DFT results

With TASK, we obtain for N on O's site near the interface of amorphous HfO2 on amorphous In2O3 (0.6 Å into the amorphous In2O3 from interface 1) (remark: one site in one model; one charge is only metastable; the glass itself may hold the carrier; includes a wider rearrangement of the stack; the same calculation in HSE06 missed its lab check) a transition level above valence band of amorphous In2O3 (+2/+1) of 2.12 eV.